Computed values

* YGaO3 [R3c]: r2SCAN bulk modulus 153 GPa
* Ti₂MoNi [P4/mmm, no. 123]: SevenNet-0 (machine-learned potential) bulk modulus 187 GPa
* Sr2CdBi2 [Cmc21]: PBEsol bulk modulus 29 GPa
* SrZn₃O₄ [Pm3̄m, no. 221]: PBEsol bulk modulus 141 GPa
* Sc₃Se₂O₂ [C2/m, no. 12]: PBEsol bulk modulus 95 GPa
* In6GaSb2As5 [R3m]: PBEsol bulk modulus 53 GPa
* CaHf₂Pt₂ [I4/mmm, no. 139]: HSE06 bulk modulus 117 GPa
* NiAu3In8 [Pm-3m]: LDA bulk modulus 88 GPa
* NbNi₄Al₅ [P4/mmm, no. 123]: HSE06 bulk modulus 169 GPa
* Cd2HgSeTe2 [C2]: PET-OMAD-S (machine-learned potential) bulk modulus 37 GPa
* YNiZn4 [P-6m2]: PBEsol bulk modulus 107 GPa
* InGa₃Sb₄Se₄ [Cm, no. 8]: PET-OMAD-S+D3(BJ) (machine-learned potential) bulk modulus 28 GPa
* TiTaNbAl [F4̄3m, no. 216]: r2SCAN bulk modulus 160 GPa
* SrMg₂Sn₂ [I4/mmm, no. 139]: HSE06 bulk modulus 31 GPa
* half-Heusler TiPdGe: PBEsol bulk modulus 150 GPa
* HfAg2 [P4/nmm]: PBEsol bulk modulus 120 GPa